Relaxed structures from a DFT study of interstitial H near the interface of HfO2 on Ge(001)

They can include metastable forms and reference structures, such as a clean host or a free molecule. Learned potentials proposed many of the starting structures, and made any amorphous part.

A periodic cell (Ge88H5Hf37O86, charge -1), relaxed in r2SCAN:
216
Lattice="11.3521 0 0 0 11.3521 0 -0.0988 -0.4446 27.7928" pbc="T T T"
Ge 11.109 8.852 0.336
Ge 0.381 2.462 0.482
Ge 8.195 5.534 0.518
Ge 5.89 7.969 0.502
Ge 2.694 0.054 0.611
Ge 8.182 0.518 0.74
Ge 5.14 3.268 0.718
Ge 3.32 5.027 0.698
H 6.984 1.464 1.06
Ge 9.879 7.069 1.618
Ge 7.137 9.815 1.677
Ge 1.297 9.902 1.94
Ge 4.223 1.382 1.959
Ge 10.036 1.386 1.989
Ge 1.471 4.098 1.964
Ge 4.222 6.929 1.958
Ge 6.974 4.145 2.075
Ge 11.296 5.638 3.143
Ge 8.52 8.427 3.2
Ge 5.682 11.198 3.201
Ge 2.783 8.451 3.261
Ge 8.558 2.796 3.373
Ge 11.336 11.276 3.444
Ge 2.79 2.688 3.459
Ge 5.658 5.642 3.475
Ge 7.094 1.283 4.669
Ge 9.932 4.281 4.737
Ge 1.371 6.994 4.654
Ge 9.875 9.816 4.737
Ge 4.234 9.865 4.696
Ge 4.229 4.155 4.801
Ge 7.109 7.099 4.762
Ge 1.38 1.328 4.876
Ge 8.475 -0.096 6.142
Ge 5.691 2.713 6.129
Ge 2.784 5.599 6.128
Ge 11.325 8.4 6.116
Ge 11.312 2.816 6.191
Ge 8.507 5.666 6.177
Ge 5.65 8.477 6.161
Ge 2.842 11.248 6.2
Ge 7.086 4.173 7.541
Ge 4.206 7.02 7.543
Ge 4.28 1.333 7.595
Ge 9.883 1.345 7.565
Ge 1.411 4.212 7.602
Ge 9.934 7.039 7.617
Ge 1.388 9.806 7.557
Ge 7.08 9.873 7.596
Ge 5.628 5.582 8.941
Ge -0.031 -0.104 8.951
Ge 5.681 -0.082 9.026
Ge 2.85 2.774 8.987
Ge 8.499 2.787 8.994
Ge -0.008 5.609 9.024
Ge 2.786 8.402 8.997
Ge 8.522 8.483 9.02
Ge 1.4 1.319 10.33
Ge 7.062 7.013 10.326
Ge 7.104 1.361 10.419
Ge 4.234 4.208 10.446
Ge 9.959 4.165 10.428
Ge 4.219 9.827 10.375
Ge 1.361 7.032 10.48
Ge 9.948 9.886 10.491
Ge 2.795 -0.087 11.748
Ge 8.523 5.665 11.741
Ge 0.03 2.678 11.817
Ge 5.675 2.758 11.826
Ge 5.622 8.378 11.756
Ge 8.572 0.029 11.883
Ge 2.736 5.57 11.88
Ge -0.002 8.465 11.977
Ge 7.279 4.09 13.13
Ge 7.047 9.904 13.066
Ge 4.154 1.358 13.168
Ge 4.19 6.973 13.238
Ge 1.322 4.137 13.31
Ge 9.89 6.993 13.347
Ge 1.482 9.927 13.345
Ge 10.044 1.343 13.423
Ge 5.889 5.63 14.303
Ge 5.506 -0.182 14.437
Ge 10.81 5.092 14.544
Ge 8.184 8.352 14.536
Ge 9.114 3.29 14.602
Ge 3.188 8.734 14.632
Ge 2.622 2.54 14.685
O 6.759 7.212 14.701
Ge 0.268 0.082 14.915
O 4.391 9.993 15.241
O 1.481 1.341 15.535
H 6.319 0.485 15.562
O 5.841 5.184 16.017
H 11.259 5.348 15.97
O 3.555 2.849 16.108
O 2.588 8.45 16.229
O 7.991 8.798 16.245
O 8.693 3.002 16.301
O 10.885 10.785 16.344
O 3.001 5.625 16.354
O 8.459 5.917 16.67
Hf 6.571 7.098 16.858
O 0.019 7.902 17.019
O 4.944 8.039 17.205
O 4.317 0.532 17.344
Hf 1.836 6.896 17.432
O 8.086 0.486 17.492
O 5.775 3.008 17.503
Hf 7.487 4.161 17.477
Hf 3.982 4.389 17.543
O 2.078 10.635 17.535
Hf 4.019 9.793 17.577
Hf 2.418 1.295 17.736
O 0.261 5.633 17.914
Hf 6.206 1.083 17.964
Hf 0.249 9.7 18.048
O 2.195 3.321 18.099
Hf 8.167 9.806 18.146
Hf 9.828 6.7 18.19
O 6.103 10.265 18.156
O 5.837 5.601 18.364
Hf 9.732 1.535 18.523
O 7.593 7.695 18.52
O 0.49 1.191 18.578
O 9.851 8.603 18.822
O 2.809 5.664 18.89
O 1.88 8.321 18.899
O 9.854 10.88 18.861
O 8.028 2.698 18.974
O 10.455 3.468 18.961
O 8.322 5.24 18.969
Hf 0.901 4.261 19.291
O 3.961 9.88 19.592
O 2.877 1.111 19.761
O 5.754 0.947 19.863
O 4.246 3.74 19.86
Hf 6.78 6.429 19.934
O 0.604 10.207 20.059
O 7.736 10.153 20.115
O 10.242 6.133 20.169
Hf 9.071 4.014 20.472
O 5.957 8.148 20.514
O 10.072 1.382 20.606
Hf 5.747 10.228 20.61
Hf 0.985 0.844 20.681
O 1.252 2.866 20.821
Hf 3.409 5.42 20.849
Hf 2.418 9.094 20.771
Hf 4.434 2.071 20.899
O 1.258 5.438 21.004
Hf 9.56 10.376 20.967
O 7.859 5.433 21.335
O 3.349 7.344 21.339
O 5.374 5.768 21.469
O 10.467 3.949 21.912
Hf 10.989 6.735 21.941
O 9.534 8.56 21.897
O 8.07 3.007 22.049
O 2.024 10.839 22
O 0.895 8.323 22.142
O 4.175 9.535 22.058
O 5.443 0.311 22.23
O 10.908 -0.137 22.349
O 8.36 0.122 22.317
Hf 5.171 7.749 22.411
O 3.227 1.742 22.482
O 5.351 3.142 22.486
O 3.058 4.38 22.532
Hf 1.03 3.886 22.625
Hf 9.673 1.824 22.75
O 6.755 9.216 22.717
Hf 6.78 4.493 22.759
Hf 3.662 -0.128 23.314
O 0.36 2.047 23.385
O 9.555 6.43 23.367
O 6.777 6.686 23.378
O 0.672 5.721 23.513
Hf 0.589 9.883 23.475
Hf 8.394 8.196 23.658
Hf 6.847 -0.185 23.753
Hf 3.88 3.189 23.982
O 4.618 7.488 24.334
O 2.432 9.884 24.326
O 9.558 3.383 24.414
O 10.326 9.056 24.43
O 9.19 0.943 24.563
O 5.019 10.417 24.628
O 6.635 1.641 24.72
O 1.89 3.683 24.661
O 7.384 4.518 24.716
O 4.884 4.724 24.791
O 3.121 1.388 24.925
O 7.962 9.855 24.91
O 0.254 -0.119 25.129
Hf 9.379 5.357 25.069
Hf 1.141 1.715 25.244
Hf 6.086 6.3 25.302
Hf 1.47 5.715 25.44
O 8.131 6.975 25.469
Hf 8.205 2.437 25.589
Hf 3.695 8.879 25.565
O 2.216 7.509 25.659
Hf 9.705 10.596 25.672
O 11.014 5.712 26.145
O 11.218 2.493 26.643
O 5.241 7.812 26.655
O 8.503 0.654 26.895
O 8.617 4.105 26.94
O 2.596 4.949 26.93
H 0.507 7.898 26.974
H 5.509 2.458 27.087
O 3.38 9.945 27.246
O 9.985 9.716 27.49
O 1.563 0.877 27.588
O 6.692 6.048 27.61

A periodic cell (Ge88H5Hf37O86, net moment 1 μB), relaxed in r2SCAN:
216
Lattice="11.3521 0 0 0 11.3521 0 -0.0988 -0.4446 27.7928" pbc="T T T"
Ge 5.933 7.841 0.436
Ge 11.122 8.831 0.406
Ge 0.419 2.489 0.472
Ge 8.193 5.495 0.491
Ge 8.835 0.006 0.604
Ge 2.713 0.059 0.604
Ge 5.134 3.277 0.7
Ge 3.333 5.048 0.677
Ge 7.367 9.542 1.433
Ge 9.838 7.06 1.631
Ge 10.102 1.447 2.05
Ge 4.15 1.464 1.983
Ge 1.472 4.142 1.965
Ge 4.245 6.938 1.964
Ge 1.324 9.927 1.961
Ge 6.966 4.129 2.062
H 6.251 10.462 2.31
Ge 11.295 5.65 3.138
Ge 8.537 8.399 3.248
Ge 2.797 8.46 3.279
Ge 8.514 2.783 3.377
Ge 0.017 -0.056 3.492
Ge 5.483 0.129 3.467
Ge 2.744 2.746 3.486
Ge 5.659 5.627 3.482
Ge 9.924 4.278 4.723
Ge 1.364 7.01 4.666
Ge 7.095 1.365 4.8
Ge 4.218 4.176 4.828
Ge 7.086 7.093 4.784
Ge 9.873 9.843 4.756
Ge 4.175 9.89 4.778
Ge 1.393 1.352 4.926
Ge 2.774 5.624 6.15
Ge 11.319 8.42 6.135
Ge 8.473 -0.086 6.187
Ge 5.674 2.782 6.212
Ge 11.295 2.829 6.211
Ge 8.499 5.663 6.187
Ge 5.639 8.492 6.185
Ge 2.807 -0.087 6.281
Ge 4.274 1.353 7.636
Ge 9.871 1.368 7.598
Ge 1.399 4.228 7.616
Ge 7.075 4.223 7.603
Ge 4.188 7.044 7.569
Ge 9.925 7.047 7.622
Ge 1.349 9.825 7.61
Ge 7.07 9.88 7.625
Ge 11.29 -0.085 8.994
Ge 2.834 2.794 9.012
Ge 8.484 2.808 9.024
Ge -0.02 5.624 9.037
Ge 5.613 5.625 8.985
Ge 2.768 8.42 9.023
Ge 8.515 8.486 9.039
Ge 5.675 -0.069 9.053
Ge 1.386 1.337 10.351
Ge 7.094 1.374 10.443
Ge 9.951 4.184 10.448
Ge 7.053 7.037 10.364
Ge 4.207 9.841 10.394
Ge 4.221 4.227 10.468
Ge 1.345 7.044 10.497
Ge 9.924 9.897 10.52
Ge 2.781 -0.073 11.758
Ge 0.02 2.699 11.834
Ge 5.663 2.772 11.843
Ge 8.513 5.675 11.765
Ge 5.612 8.403 11.781
Ge 8.553 0.04 11.908
Ge 2.719 5.584 11.895
Ge -0.019 8.473 11.992
Ge 7.031 9.924 13.095
Ge 4.138 1.371 13.174
Ge 7.272 4.093 13.153
Ge 4.179 6.983 13.243
Ge 1.308 4.157 13.328
Ge 1.468 9.937 13.346
Ge 10.035 1.354 13.428
Ge 9.879 7.002 13.366
Ge 5.874 5.637 14.307
Ge 5.483 -0.165 14.45
Ge 8.171 8.359 14.547
Ge 9.113 3.291 14.623
Ge 10.795 5.103 14.564
Ge 3.169 8.739 14.627
Ge 2.607 2.552 14.683
O 6.747 7.216 14.708
Ge 0.254 0.09 14.909
O 4.367 10.002 15.242
O 1.467 1.349 15.53
H 6.288 0.509 15.576
O 5.816 5.187 16.02
H 11.242 5.356 15.991
O 3.543 2.843 16.11
O 2.564 8.451 16.223
O 8.715 2.989 16.329
O 2.975 5.623 16.34
O 7.984 8.793 16.258
O 10.865 10.797 16.336
O 8.439 5.909 16.666
Hf 6.556 7.096 16.861
O -0.017 7.906 17.017
O 4.93 8.044 17.193
O 4.302 0.523 17.332
Hf 1.809 6.892 17.418
O 8.062 0.479 17.474
O 5.767 3.007 17.493
Hf 7.477 4.158 17.471
Hf 3.967 4.395 17.53
O 2.056 10.639 17.522
Hf 3.991 9.79 17.558
Hf 2.403 1.301 17.709
Hf 6.187 1.081 17.947
O 0.234 5.639 17.918
Hf 0.228 9.706 18.033
O 2.176 3.324 18.085
Hf 8.151 9.807 18.149
Hf 9.802 6.712 18.193
O 6.088 10.257 18.185
O 5.818 5.603 18.364
Hf 9.714 1.539 18.487
O 7.592 7.685 18.523
O 0.479 1.196 18.566
O 9.841 10.888 18.833
O 2.789 5.669 18.876
O 1.863 8.324 18.879
O 9.84 8.611 18.852
O 8.015 2.688 18.974
O 10.437 3.463 18.954
O 8.303 5.232 18.967
Hf 0.882 4.256 19.278
O 3.94 9.882 19.571
O 2.864 1.11 19.738
O 5.74 0.951 19.849
O 4.23 3.744 19.836
Hf 6.767 6.414 19.934
O 0.574 10.205 20.051
O 7.739 10.168 20.125
O 10.213 6.128 20.167
Hf 9.047 3.998 20.462
O 5.954 8.143 20.503
O 10.069 1.367 20.593
Hf 5.736 10.221 20.57
Hf 0.98 0.848 20.656
Hf 2.413 9.085 20.738
O 1.248 2.868 20.809
Hf 3.394 5.42 20.828
Hf 4.414 2.072 20.864
Hf 9.58 10.368 20.941
O 1.237 5.44 20.995
O 7.831 5.402 21.336
O 3.342 7.344 21.315
O 5.354 5.761 21.468
O 10.453 3.923 21.896
Hf 10.976 6.736 21.919
O 9.538 8.554 21.889
O 4.18 9.53 22.03
O 2.024 10.826 21.976
O 8.063 2.988 22.057
O 0.9 8.306 22.111
O 5.444 0.298 22.214
O 10.912 -0.151 22.342
O 8.38 0.116 22.348
Hf 5.162 7.741 22.396
O 3.221 1.723 22.457
O 5.345 3.111 22.459
O 3.04 4.366 22.504
Hf 1.012 3.89 22.61
Hf 9.679 1.819 22.714
O 6.755 9.196 22.719
Hf 6.763 4.464 22.771
Hf 3.665 -0.146 23.284
O 9.546 6.425 23.348
O 0.373 2.037 23.356
O 6.781 6.68 23.361
Hf 0.626 9.863 23.428
O 0.654 5.723 23.515
Hf 8.388 8.187 23.634
Hf 6.824 -0.204 23.723
Hf 3.862 3.176 23.936
O 4.597 7.47 24.316
O 2.46 9.838 24.286
O 9.595 3.398 24.409
O 10.358 9.041 24.411
O 9.322 0.971 24.588
O 1.884 3.684 24.647
O 5.018 10.41 24.618
O 6.746 1.608 24.728
O 7.42 4.51 24.726
O 4.932 4.7 24.686
O 3.119 1.38 24.901
O 7.998 9.87 24.88
Hf 9.399 5.369 25.05
O 0.329 -0.151 25.098
Hf 1.146 1.717 25.209
Hf 6.095 6.274 25.265
Hf 1.469 5.723 25.43
O 8.136 6.978 25.463
Hf 9.755 10.621 25.548
Hf 8.29 2.434 25.605
Hf 3.7 8.864 25.558
O 2.199 7.518 25.698
O 11.024 5.726 26.159
O 11.203 2.457 26.634
O 5.243 7.764 26.628
O 2.639 4.935 26.892
H 0.388 8.005 26.914
O 8.546 0.578 26.954
O 8.682 4.066 26.955
H 5.486 2.403 27.084
O 3.402 9.959 27.238
O 6.644 5.893 27.521
O 10.006 9.826 27.538
O 1.576 0.879 27.589

A periodic cell (Ge88H5Hf37O86, charge +1), relaxed in r2SCAN:
216
Lattice="11.3521 0 0 0 11.3521 0 -0.0988 -0.4446 27.7928" pbc="T T T"
Ge 11.104 8.843 0.382
Ge 0.435 2.487 0.47
Ge 8.207 5.51 0.503
Ge 5.872 7.862 0.454
Ge 2.711 0.036 0.597
Ge 8.815 0.071 0.623
Ge 5.159 3.28 0.671
Ge 3.34 5.039 0.659
Ge 7.335 9.599 1.484
Ge 9.868 7.049 1.634
Ge 4.172 1.454 1.935
Ge 1.315 9.918 1.949
Ge 1.492 4.133 1.956
Ge 4.229 6.911 1.983
Ge 10.131 1.46 2.059
Ge 6.974 4.131 2.054
H 6.15 10.43 2.26
Ge 11.312 5.643 3.152
Ge 2.777 8.441 3.267
Ge 8.549 8.395 3.264
Ge 8.534 2.794 3.363
Ge 5.47 0.132 3.487
Ge 2.774 2.734 3.485
Ge 5.67 5.615 3.484
Ge 0.026 11.286 3.493
Ge 9.938 4.271 4.729
Ge 1.373 6.996 4.679
Ge 7.157 1.337 4.779
Ge 4.235 4.163 4.83
Ge 7.099 7.074 4.786
Ge 4.182 9.834 4.768
Ge 9.897 9.831 4.764
Ge 1.412 1.34 4.917
Ge -0.022 8.402 6.143
Ge 5.681 2.744 6.194
Ge 11.315 2.819 6.207
Ge 2.787 5.607 6.155
Ge 8.517 5.655 6.189
Ge 5.661 8.466 6.193
Ge 8.502 11.24 6.199
Ge 2.834 -0.09 6.27
Ge 4.292 1.335 7.644
Ge 9.897 1.354 7.599
Ge 1.413 4.213 7.621
Ge 7.1 4.191 7.584
Ge 4.205 7.023 7.574
Ge 9.939 7.032 7.633
Ge 1.378 9.802 7.599
Ge 7.082 9.866 7.63
Ge -0.032 -0.099 8.986
Ge 2.848 2.78 9.015
Ge 8.505 2.79 9.023
Ge -0.005 5.609 9.042
Ge 5.631 5.593 8.973
Ge 2.787 8.404 9.026
Ge 8.527 8.471 9.041
Ge 5.691 -0.085 9.061
Ge 1.403 1.322 10.355
Ge 7.111 1.362 10.444
Ge 7.067 7.014 10.359
Ge 4.222 9.827 10.399
Ge 4.237 4.211 10.47
Ge 9.964 4.17 10.45
Ge 1.359 7.031 10.499
Ge 9.943 9.882 10.513
Ge 2.798 -0.085 11.764
Ge 0.031 2.685 11.833
Ge 5.68 2.759 11.846
Ge 8.529 5.662 11.767
Ge 5.622 8.38 11.778
Ge 8.571 0.027 11.903
Ge 2.734 5.572 11.895
Ge -0.006 8.462 11.993
Ge 7.045 9.906 13.084
Ge 4.155 1.361 13.177
Ge 7.286 4.084 13.154
Ge 4.187 6.971 13.248
Ge 1.319 4.144 13.324
Ge 1.48 9.926 13.347
Ge 10.046 1.344 13.429
Ge 9.891 6.992 13.37
Ge 5.887 5.629 14.305
Ge 5.5 -0.181 14.447
Ge 8.18 8.35 14.547
Ge 9.125 3.283 14.627
Ge 10.811 5.093 14.567
Ge 3.178 8.729 14.633
Ge 2.618 2.545 14.682
O 6.751 7.213 14.699
Ge 0.265 0.082 14.908
O 4.374 9.994 15.235
O 1.476 1.343 15.524
H 6.315 0.479 15.572
O 5.824 5.184 16.016
H 11.258 5.343 15.995
O 3.544 2.85 16.109
O 2.56 8.456 16.225
O 8.723 2.987 16.332
O 2.975 5.632 16.345
O 7.983 8.796 16.252
O 10.867 10.796 16.33
O 8.44 5.913 16.66
Hf 6.552 7.099 16.857
O -0.025 7.911 17.017
O 4.93 8.053 17.184
O 4.3 0.527 17.325
Hf 1.802 6.897 17.422
O 8.053 0.484 17.469
O 5.764 3.014 17.495
Hf 7.475 4.163 17.465
Hf 3.962 4.4 17.535
O 2.053 10.641 17.529
Hf 3.99 9.797 17.561
Hf 2.399 1.304 17.711
Hf 6.182 1.089 17.949
O 0.228 5.643 17.915
Hf 0.222 9.709 18.035
O 2.172 3.328 18.085
Hf 8.144 9.812 18.146
Hf 9.796 6.719 18.191
O 6.081 10.262 18.192
O 5.809 5.611 18.359
Hf 9.708 1.546 18.477
O 7.586 7.69 18.518
O 0.475 1.2 18.565
O 9.835 10.894 18.821
O 2.777 5.673 18.881
O 1.846 8.327 18.887
O 9.834 8.617 18.858
O 8.012 2.691 18.972
O 10.434 3.467 18.954
O 8.294 5.237 18.962
Hf 0.878 4.263 19.277
O 3.932 9.882 19.573
O 2.86 1.114 19.74
O 5.734 0.959 19.85
O 4.223 3.753 19.841
Hf 6.759 6.42 19.929
O 0.554 10.212 20.06
O 7.736 10.173 20.122
O 10.205 6.131 20.166
Hf 9.041 4.004 20.456
O 5.948 8.15 20.503
O 10.064 1.365 20.589
Hf 5.732 10.229 20.565
Hf 0.974 0.858 20.653
Hf 2.402 9.092 20.743
O 1.246 2.877 20.81
Hf 3.386 5.427 20.833
Hf 4.408 2.079 20.866
Hf 9.58 10.374 20.929
O 1.226 5.447 21.002
O 7.825 5.41 21.331
O 3.333 7.352 21.319
O 5.348 5.77 21.468
O 10.442 3.918 21.894
Hf 10.965 6.748 21.915
O 9.533 8.564 21.892
O 4.167 9.538 22.034
O 2.01 10.836 21.98
O 8.054 2.994 22.057
O 0.892 8.315 22.124
O 5.432 0.308 22.212
O 8.366 0.123 22.343
O 10.894 -0.144 22.352
Hf 5.154 7.751 22.39
O 3.214 1.738 22.462
O 5.334 3.128 22.462
O 3.03 4.387 22.519
Hf 1.001 3.897 22.608
Hf 9.67 1.82 22.706
O 6.745 9.206 22.717
Hf 6.759 4.474 22.762
Hf 3.652 -0.134 23.279
O 9.528 6.438 23.34
O 0.364 2.039 23.351
O 6.772 6.685 23.365
Hf 0.605 9.873 23.435
O 0.623 5.726 23.523
Hf 8.379 8.204 23.629
Hf 6.815 -0.186 23.714
Hf 3.856 3.189 23.941
O 4.595 7.48 24.32
O 2.437 9.866 24.301
O 9.598 3.411 24.415
O 10.332 9.057 24.423
O 9.277 0.984 24.589
O 5.002 10.415 24.616
O 6.707 1.628 24.721
O 1.87 3.695 24.651
O 7.418 4.511 24.726
O 4.925 4.708 24.715
O 3.106 1.393 24.906
O 7.972 9.882 24.885
Hf 9.403 5.385 25.04
O 0.295 -0.136 25.115
Hf 1.136 1.728 25.197
Hf 6.091 6.286 25.262
Hf 1.455 5.736 25.424
O 8.13 6.983 25.466
Hf 3.691 8.877 25.539
Hf 8.251 2.474 25.581
Hf 9.72 10.639 25.553
O 2.181 7.532 25.687
O 11.015 5.747 26.171
O 11.22 2.474 26.645
O 5.228 7.768 26.635
O 2.637 4.958 26.892
H 0.348 8.054 26.867
O 8.519 0.609 26.965
O 8.664 4.085 26.957
H 5.51 2.402 27.057
O 3.427 9.936 27.258
O 1.583 0.867 27.601
O 6.675 5.964 27.577
O 9.913 9.807 27.567

A periodic cell (Ge88H5Hf37O86, charge +1), relaxed in r2SCAN:
216
Lattice="11.3521 0 0 0 11.3521 0 -0.0988 -0.4446 27.7928" pbc="T T T"
Ge 11.08 8.831 0.377
Ge 0.398 2.487 0.471
Ge 8.206 5.536 0.51
Ge 5.883 7.953 0.479
Ge 2.65 -0.001 0.565
Ge 8.773 0.033 0.644
Ge 5.167 3.403 0.557
Ge 3.313 5.102 0.657
Ge 9.874 7.041 1.643
Ge 4.033 1.622 1.719
Ge 7.174 9.752 1.681
Ge 1.492 4.128 1.946
Ge 10.118 1.433 2.044
Ge 6.972 4.131 2.041
Ge 4.249 6.937 1.972
Ge 1.296 9.891 1.959
H 5.276 0.804 2.4
Ge 11.315 5.628 3.15
Ge 8.554 8.399 3.248
Ge 8.53 2.762 3.348
Ge 2.78 8.418 3.264
Ge 5.929 10.983 3.426
Ge 2.794 2.75 3.483
Ge 5.679 5.621 3.472
Ge 0.027 11.283 3.491
Ge 9.942 4.245 4.716
Ge 1.384 6.972 4.68
Ge 4.208 9.809 4.736
Ge 7.174 1.287 4.77
Ge 4.269 4.16 4.826
Ge 7.131 7.062 4.779
Ge 9.914 9.809 4.765
Ge 1.44 1.322 4.896
Ge 0.001 8.384 6.141
Ge 5.704 2.705 6.169
Ge -0.012 2.799 6.192
Ge 2.808 5.587 6.154
Ge 8.536 5.632 6.183
Ge 5.678 8.44 6.188
Ge 8.539 11.228 6.211
Ge 2.878 11.25 6.24
Ge 4.311 1.323 7.636
Ge 9.932 1.343 7.604
Ge 1.425 4.199 7.614
Ge 7.114 4.162 7.565
Ge 4.221 7.004 7.575
Ge 9.953 7.018 7.627
Ge 1.413 9.794 7.577
Ge 7.098 9.852 7.622
Ge 0.002 -0.117 8.979
Ge 2.863 2.766 9.006
Ge 8.526 2.778 9.016
Ge 0.01 5.598 9.036
Ge 5.653 5.569 8.964
Ge 2.806 8.395 9.02
Ge 8.54 8.456 9.037
Ge 5.709 -0.098 9.054
Ge 1.424 1.311 10.354
Ge 7.129 1.351 10.436
Ge 9.98 4.161 10.445
Ge 7.08 6.998 10.352
Ge 4.239 9.817 10.395
Ge 4.252 4.197 10.463
Ge 1.374 7.023 10.492
Ge 9.963 9.871 10.503
Ge 2.817 -0.095 11.765
Ge 0.045 2.673 11.827
Ge 5.696 2.748 11.839
Ge 8.545 5.653 11.763
Ge 5.637 8.367 11.773
Ge 8.589 0.016 11.895
Ge 2.75 5.563 11.888
Ge 0.009 8.451 11.989
Ge 7.3 4.076 13.148
Ge 7.059 9.897 13.076
Ge 4.172 1.354 13.178
Ge 4.198 6.964 13.247
Ge 1.332 4.135 13.315
Ge 1.492 9.917 13.345
Ge 10.058 1.336 13.425
Ge 9.905 6.985 13.369
Ge 5.902 5.623 14.299
Ge 5.515 -0.19 14.445
Ge 8.193 8.346 14.546
Ge 9.136 3.276 14.623
Ge 10.825 5.083 14.561
Ge 3.187 8.722 14.636
Ge 2.63 2.539 14.68
O 6.761 7.211 14.693
Ge 0.276 0.076 14.905
O 4.38 9.994 15.233
O 1.487 1.338 15.522
H 6.328 0.463 15.575
O 5.838 5.181 16.011
H 11.273 5.332 15.99
O 3.543 2.855 16.112
O 2.564 8.46 16.229
O 7.984 8.799 16.25
O 8.727 2.988 16.329
O 10.874 10.795 16.328
O 2.981 5.639 16.35
O 8.445 5.919 16.656
Hf 6.552 7.102 16.85
O -0.024 7.913 17.015
O 4.937 8.063 17.176
O 4.301 0.534 17.327
Hf 1.801 6.902 17.425
O 8.049 0.486 17.469
O 5.761 3.02 17.497
Hf 7.474 4.166 17.454
Hf 3.96 4.403 17.539
O 2.054 10.644 17.536
Hf 3.993 9.804 17.561
Hf 2.4 1.307 17.716
O 0.226 5.644 17.912
Hf 6.182 1.097 17.957
Hf 0.22 9.71 18.036
O 2.173 3.331 18.09
Hf 8.141 9.814 18.146
Hf 9.795 6.72 18.185
O 6.078 10.269 18.199
O 5.799 5.618 18.352
Hf 9.705 1.548 18.476
O 7.579 7.695 18.515
O 0.473 1.205 18.566
O 9.832 10.896 18.818
O 2.772 5.675 18.885
O 1.835 8.328 18.893
O 9.83 8.618 18.85
O 8.007 2.692 18.966
O 10.429 3.469 18.954
O 8.286 5.239 18.955
Hf 0.874 4.267 19.277
O 3.927 9.883 19.574
O 2.859 1.122 19.747
O 5.729 0.967 19.856
O 4.22 3.758 19.856
Hf 6.749 6.427 19.922
O 0.547 10.217 20.062
O 7.732 10.179 20.123
O 10.198 6.131 20.162
Hf 9.034 4.009 20.45
O 5.94 8.156 20.502
O 10.056 1.364 20.589
Hf 5.726 10.236 20.567
Hf 0.969 0.863 20.653
Hf 2.393 9.1 20.747
O 1.239 2.882 20.814
Hf 3.376 5.433 20.84
Hf 4.405 2.085 20.883
Hf 9.574 10.387 20.93
O 1.216 5.45 21.001
O 7.822 5.423 21.322
O 3.325 7.358 21.322
O 5.342 5.777 21.465
O 10.428 3.911 21.895
Hf 10.95 6.76 21.911
O 9.526 8.573 21.891
O 8.037 3.001 22.044
O 4.157 9.548 22.038
O 2 10.845 21.982
O 0.883 8.324 22.129
O 5.418 0.323 22.213
O 8.354 0.135 22.346
O 10.883 -0.137 22.358
Hf 5.145 7.758 22.388
O 3.2 1.754 22.473
O 5.318 3.15 22.489
O 3.017 4.409 22.537
Hf 0.988 3.903 22.608
Hf 9.654 1.828 22.711
O 6.733 9.216 22.713
Hf 6.758 4.487 22.753
Hf 3.637 -0.118 23.282
O 9.508 6.443 23.331
O 0.346 2.048 23.359
O 6.753 6.69 23.367
Hf 0.59 9.88 23.443
O 0.598 5.733 23.51
Hf 8.366 8.211 23.627
Hf 6.801 -0.179 23.716
Hf 3.837 3.214 23.965
O 4.587 7.483 24.323
O 2.424 9.891 24.306
O 9.562 3.413 24.411
O 10.317 9.061 24.427
O 9.266 0.987 24.601
O 4.988 10.426 24.614
O 6.698 1.631 24.73
O 1.843 3.71 24.661
O 7.384 4.526 24.721
O 4.875 4.72 24.796
O 3.086 1.412 24.92
O 7.956 9.887 24.882
Hf 9.374 5.394 25.035
O 0.275 -0.132 25.125
Hf 1.112 1.736 25.203
Hf 6.075 6.3 25.275
Hf 1.423 5.758 25.411
O 8.116 6.995 25.459
Hf 3.681 8.881 25.525
Hf 8.239 2.47 25.595
Hf 9.7 10.637 25.567
O 2.156 7.555 25.654
O 10.983 5.769 26.158
O 11.19 2.489 26.646
O 5.237 7.809 26.644
H 5.53 2.533 26.946
O 8.633 4.11 26.949
O 2.567 5.018 26.911
H 0.342 8.067 26.864
O 8.498 0.588 26.984
O 3.409 9.919 27.251
O 1.528 0.848 27.587
O 6.701 6.046 27.617
O 9.867 9.775 27.573
